{"compound": "wurtzite MgSe", "space_group": "P63mc", "system": "+0.75% uniaxial strain along [11-20]", "method": "hybrid DFT (HSE06)", "calculated energy band gap [eV]": 3.6, "measured": "unstrained MgSe (zincblende, F-43m): band gap = 4.0 eV"}